First-principles data

Sr2OsO6 in P-3, neutral O monovacancy, 27-atom simulation cell / TM / total spin magnetic moment of the cell 2 μB / largest local spin magnetic moment μ_spin 0.549 μB
Mg3S2Se in Immm, (100) surface, 9.3 Å film / r2SCAN / surface energy 0.98 J/m²
UWN4 in P4/mmm / PBEsol+SOC / density of states within about 0.4 eV of the Fermi energy 0.480 states/eV per atom
Fe2B (diiron boride) in I4/mcm, (100) surface plane, film 7.5 angstroms in thickness / PBEsol / vacuum work function 3.76 eV [experiment: Fe2B (I4/mcm): work function = 3.3 eV]
FePd3 in R-3m, (11-20) surface, 4.1 Å film / r2SCAN+rVV10 / net spin moment 1.10 μB/atom
BaCaCdAsBi in Cmc21, (100) surface plane, film 4.6 angstroms in thickness / HSE06 / CBM depth below vacuum 1.88 eV
PtPdTe3S, Au substituting for Pt in a sheet, 1 in 4 / r2SCAN / density of states within about 0.4 eV of the Fermi energy 0.431 states/eV per atom
MgNi2Ga in P4/mmm, (110) surface plane, film 8.3 angstroms in thickness / MS-PBEl (remark: doubtful) / density of states within about 0.2 eV of the Fermi energy 0.481 states/eV per atom
La2CuZnSi2 in P-6m2, neutral La monovacancy, 24-atom cell, chemical potentials of the pure elements / r2SCAN+SOC / formation enthalpy 4.09 eV
Zn2SSe in Pm, P substituting for Se (site 2 of 4), 1 in 8 / LDA (remark: doubtful: it includes the strain energy of another functional's geometry) / substitution energy 1.83 eV
tetragonal strontium titanate in I4/mcm, In dopant on a Sr site, 1 of 8 replaced / r2SCAN+D3(BJ) (remark: doubtful: the cell's symmetry or starting geometry may have kept it from a lower structure) / substitution energy 6.24 eV
Zr3Se4 in C2/m, (110) surface plane, film 10.4 angstroms in thickness / LDA / vacuum work function 4.50 eV